| Crystal | Space group | Case | experimental value | Theory | Remark | Ionisation energy [eV] |
|---|---|---|---|---|---|---|
| zinc-blende AlAs | F-43m | (110) surface, 10.1 Å film | AlAs (F-43m): ionisation energy 6 eV | PBE | - | 5.32 |
| ordered CdSe$_{0.25}$Te$_{0.75}$ | Cm | (010) face, 9.2 Å film | - | r2SCAN+D3(BJ) | - | 5.77 |
| ilmenite-type MgSnO$_{3}$ | R$\bar{3}$ | (11$\bar{2}$0) face, 10.5 Å film | - | HSE06@PBE | - | 8.09 |
| ordered CdSe$_{0.5}$Te$_{0.5}$ | P3m1 | (11$\bar{2}$0) face, 6.8 Å film | - | HSE06 | - | 6.14 |
| Cs4CdAsP | R3m | (11-20) surface, 6.2 Å film | - | PBEsol | - | 1.77 |
| ordered InP$_{0.5}$Sb$_{0.5}$ | R3m | (11$\bar{2}$0) face, 6.6 Å film | - | PBE | - | 4.83 |
| Sn$_{2}$GeSeTe$_{2}$ | P2$_{1}$/m | (010) face, 4.3 Å film | - | HSE06@PBE | - | 4.96 |
| cubic CdF$_{2}$ | - | (110) face, 15.2 Å film | CdF2 (Fm-3m): ionisation energy 11.7 eV (photoemission threshold, Ar-sputtered and annealed surface, UPS) | LDA | - | 7.77 |
| InS | P6$_{3}$/mmc | ultrathin sheet, 1 layer | - | PBE | - | 6.19 |
| low quartz (SiO$_{2}$) | - | (0001) face, 9.2 Å film | SiO2 (amorphous): ionisation energy 9.4 eV | PBE | - | 8.39 |
| AuInSeTe | R3m | (11-20) surface, 9.1 Å film | - | rev-vdW-DF2 | - | 5.30 |
| HgZnSeTe | R3m | (11$\bar{2}$0) face, 6.5 Å film | - | r2SCAN | - | 5.48 |
| WTe$_{2}$ | R3m | ultrathin sheet, 4 layers | - | PBE | doubtful | 4.68 |
| SrBi$_{2}$O$_{4}$ | - | ultrathin sheet | - | rSCAN | - | 5.02 |
| tetragonal rutile SnO$_{2}$ | - | (100) face, 7.2 Å film | SnO2 (P42/mnm): ionisation energy 8.6 eV | revPBE | - | 7.83 |
| Bi2SSeTe | R3m | 2D slab, thickness of 3 layers | - | PBE+D3 | doubtful | 5.15 |
| ordered ZnSe$_{0.5}$Te$_{0.5}$ | P3m1 | (11$\bar{2}$0) face, 6.2 Å film | - | HSE06 | - | 6.15 |
| MgGeN$_{2}$ | R3m | (11$\bar{2}$0) face, 9.6 Å film | - | PBEsol | - | 4.90 |
| 4H-SnS$_{2}$ | - | ultrathin sheet, 2 layers | SnS2 (P-3m1): ionisation energy 6.44 eV (single crystal, 300 K, slight surface contamination, possible band bending, XPS) | r2SCAN | - | 7.04 |
| PbSnS$_{2}$ | R$\bar{3}$m | (10$\bar{1}$0) face, 7.3 Å film | - | MS2 | - | 5.12 |
| In2Si2O7 | C2/m | (110) surface, 15.7 Å film | - | PBEsol | - | 7.29 |
| Cd$_{3}$Zn$_{2}$S$_{2}$Se$_{3}$ | Cm | (010) face, 8.3 Å film | - | PBE | - | 5.84 |
| Ge$_{2}$Sn | P$\bar{3}$m1 | (10$\bar{1}$1) face, 3.5 Å film, hydrogen-capped | - | PBE | - | 4.40 |
| C | Fd-3m | (111) surface, 14.4 Å film, hydrogen-capped | - | LDA | - | 3.75 |